We ran DFT (PBEsol) on rhombohedral Au1 Ba1 Pd2 in R-3m and found that its calculated energy band gap is 0.0 eV.
We ran MS-PBEl on monoclinic zirconium trisulphide (ZrS<sub>3</sub>) in P2<sub>1</sub>/m and found that its calculated energy band gap is 1.4 eV. Measurements on it find an optical gap of 2.2 eV (ZrSe3 type, optical absorption).
When HfTi3Si4 in Pmc21 is calculated with r2SCAN meta-GGA, the density of states within about 0.4 eV of the Fermi energy is 0.353 states/eV per atom.
When a (010) surface slab of Bi1 S2 Sc1 (~7 Å slab cut parallel to {11-20} of the hexagonal parent structure, with La occupying the outermost Sc sites) is calculated with HSE06 hybrid DFT (remark: doubtful: the cells may differ in a second way, such as a distortion that only some of them made, so their differences needn't come from the stated change), the calculated energy band gap is 0.4 eV.
When tetragonal As1 Cd4 I1 Se2 in I-42m is calculated with HSE06 hybrid DFT, the calculated width of the largest electronic gap close to E<sub>F</sub> is 1.253 eV and the calculated gap between the highest occupied and lowest unoccupied levels is 1.253 eV.
When monoclinic Co1 Ga2 Y2 in C2/m is calculated with DFT (PBEsol), the ΔH<sub>f</sub> is -0.6 eV/atom.
We ran r2SCAN meta-GGA on Na substituting for Li in 2H-LiTaS2 in P63/mmc (1 in 8) and found that its unit-cell edge length a is 3.354 angstrom, its length of lattice vector c is 13.09 angstrom, its mean dopant–neighbour distance over the 6 closest atoms is 2.637 angstrom and its atomic volume change ΔΩ/Ω<sub>0</sub> is 1.898 %.
We ran DFT (PBEsol) on a neutral strontium antisite on the lanthanum site (SrLa) in orthorhombic La1 O6 Sr1 Ti2 in Pmn2<sub>1</sub> (40-atom simulation cell) and found that its density of states within about 0.4 eV of the Fermi energy is 0.240 states/eV per atom.
We ran r2SCAN meta-GGA on the (100) surface of V2Pd in P4/nmm (7.4 Å film) (remark: doubtful) and found that its WF is 4.0 eV.
When Fe6Co in R-3 is calculated with PBEsol+DMFT, the highest long-lived on-site d-electron moment in the paramagnetic (PM) phase is 1.755 μB and the max. d-shell μ<sub>inst</sub> is 2.332 μB.
When zirconium-site tungsten (WZr) (site 2 of 2) in tetragonal C5 Nb1 Zr4 in I4/mmm (5% W-doped) is calculated with DFT (PBEsol), the density of states within about 0.4 eV of the Fermi energy is 0.248 states/eV per atom.
When bromine-site selenium (SeBr) (6-fold site) in tetragonal Br2 Li1 Rb1 in P4/nmm (site fraction 1/16) is calculated with SevenNet-l3i5 (machine-learned potential) (remark: doubtful: the cell's symmetry or starting geometry may have kept it from a lower structure), the ΔE<sub>sub</sub> is 2.4 eV.
When Li3Hg2In3S8 in P-4 is calculated with SevenNet-0 (machine-learned potential), the C<sub>44</sub> is 21.60 GPa, the maximum phonon frequency at Γ (simulation cell) is 332.5 cm^-1, the Voigt-Reuss-Hill Poisson ratio ν<sub>VRH</sub> is 0.320, the polycrystalline longitudinal elastic wave velocity v<sub>l</sub> is 3.547 km/s, the transverse acoustic velocity v<sub>T</sub> in polycrystalline form is 1.826 km/s and the Debye temperature Θ<sub>D</sub> from the average sound velocity is 210.2 K.
When orthorhombic Au3 Ga1 Sr2 in Pmm2 is calculated with HSE12s, the density of states within about 0.4 eV of the Fermi energy is 0.466 states/eV per atom.
We ran DFT (PBEsol) on the (11-20) rhombohedral Cu1 Ga2 La1 Pt4 surface in R-3m (4.2-Å-thick slab) and found that its WF is 4.6 eV.
We ran PBEsol+D3(BJ) on trigonal Cd2 Hg1 S3 in P3m1 and found that its atomic volume is 24 A^3/atom.
When Bi substituting for Ba in Ba2NbIrO6 in Fm-3m (1 in 8) is calculated with HSE06 hybrid DFT (remark: doubtful), the cell spin magnetic moment is 1 μB.
When cubic Ga1 H6 Na3 in Fm-3m is calculated with PBEsol+D3(BJ), the hole conductivity effective mass (directional harmonic mean) is 0.759 m₀.
We ran EAM (force field) on the (101) tetragonal Co1 Ti4 Zr1 surface in P4/mmm (11.4-Å-thick slab) and found that its γ<sub>surf</sub> is 1.7 J m-2.
We ran r2SCAN meta-GGA on SrAgIn2 in Cmcm and found that its unit-cell edge length a is 4.816 angstrom, its b lattice parameter is 11.27 angstrom and its length of lattice vector c is 7.662 angstrom.
We ran DFT (PBEsol) on a (100) film of ZrPd2Zn2 (about 11 Å thick (on the ordered crystal's own axes)) and found that its calculated energy band gap is 0.0 eV.
When a neutral tantalum antisite on the molybdenum site (TaMo) in triclinic C3 Mo2 Ta2 in P-1 (28-atom simulation cell) is calculated with r2SCAN meta-GGA, the mean outward relaxation of the nearest neighbours around the defect is -0.004 angstrom and the max. displacement of host atoms is 0.036 angstrom.
We ran mBEEF on the (010) surface of wolframite-type ScNbO4 in P2/c (5.7 Å film) and found that its electron affinity χ is 3.9 eV.
When the (110) cubic Hf1 Sc1 Zn2 surface in Fm-3m (6.9-Å-thick slab) is calculated with r2SCAN meta-GGA, the WF is 4.1 eV.